DFT results

r2SCAN gives Th2N2ClF [P4/nmm] a density of 8.51 g/cm³, an energy above competing phases of 2 meV/atom and a cohesive energy of 6.73 eV/atom.
HSE06+D3 predicts that ordered In₀.₅Ga₀.₅Te [Pm, monoclinic] has a net moment of 0.0 μB per atom.